First-principles data

PBEsol on r2SCAN geometries gives Ir impurity in cubic hafnium carbide [Fm-3m, #225] (chemical-potential range limited by precipitation of the pure elements or by vacancies forming spontaneously, without other compounds as competing phases) (remark: the same calculation in r2SCAN missed its lab check) a Q (V_Hf mechanism, equilibrium, Hf-rich, from the most stable site) of 12.40 eV, a Hf-rich equilibrium activation enthalpy of diffusion via V_C, with its most stable site as the zero of energy of 3.57 eV, a C-rich equilibrium activation enthalpy of diffusion via V_Hf, with its most stable site as the zero of energy of 11.19 eV and a Q (V_C mechanism, equilibrium, C-rich, from the most stable site) of 7.22 eV.

PBEsol on r2SCAN geometries predicts that dissolved Rh in HfB2 [P6/mmm] (rich limits set by the pure elements or spontaneous vacancies, ignoring other compounds) (remark: the same calculation in r2SCAN missed its lab check; may not be converged with the cell's size; this route is in doubt) has a Q (V_Hf mechanism, equilibrium, Hf-rich, from the most stable site) of 11.71 eV and a B-rich equilibrium activation enthalpy of diffusion via V_Hf, with its most stable site as the zero of energy of 6.55 eV.